Calculations on InGa2Al3As6 (space group P3m1) (on the lattice of InGa2Al3P6) with DFT-r2SCAN yield a lowest optical-branch frequency at the BZ center (negative for an imaginary mode) of 29.72 cm-1. Calculations on Ag3AuTeSe (space group R3) (-0.8% biaxial strain in the (0001) plane) with DFT-r2SCAN yield a lowest optical-branch frequency at the BZ center (negative for an imaginary mode) of 44.73 cm-1. With DFT-PBEsol, we obtain for BaLuO6Br (space group P312) (at 3 GPa) a lowest optical-branch frequency at the BZ center (negative for an imaginary mode) of -40.64 cm-1. Calculations on WAg5 (space group R32) with SevenNet-0 (machine-learned potential) yield a lowest optical-branch frequency at the BZ center (negative for an imaginary mode) of 67.33 cm-1.